First-principles data

Q: What does r2SCAN+rVV10 give for rhombohedral InCdSbSe (space group R3m)?
A: The shear modulus is 18.7 GPa, the Young's modulus is 49.7 GPa, the Poisson ratio is 0.33, the density is 5.61 g/cm³, the hydrostatic bulk modulus is 48.1 GPa and the universal anisotropy index is 0.91.

Q: What does r²SCAN give for orthorhombic Zn2CuIr (space group Cmmm)?
A: The computed band gap is 0.00 eV.

Q: What does r²SCAN give for orthorhombic CrGaS3 (space group Pnma)?
A: The band centre from the valence band top (filled shells, S 3p) is -2.52 eV.

Q: What does r²SCAN give for orthorhombic CuHf2C (space group Cmcm)?
A: The interband ε2 (3 eV) is 13 and the interband ε2 (5 eV) is 8.6.